Simulation summary

orthorhombic Li3Cl2At in Imm2 | DFT (r2SCAN) | longest distance from Li to its first shell of neighbours: 2.419 Å
Li2Ga2Se3Te in C2, +1% biaxial strain in the (010) plane | DFT (r2SCAN) | longest distance from Li to its first shell of neighbours: 2.755 Å | strain normal to the (010) plane: -1.059 %
orthorhombic CuLi4NBrCl in Imm2, under biaxial strain of +1% in the (010) plane | DFT (r2SCAN) | longest distance from Li to its first shell of neighbours: 1.995 Å | strain normal to the (010) plane: -0.651 %
Li2SiS3 in Cmc21, at 2 GPa | DFT (r2SCAN) | longest distance from Li to its first shell of neighbours: 2.458 Å | change in volume: -4.472 %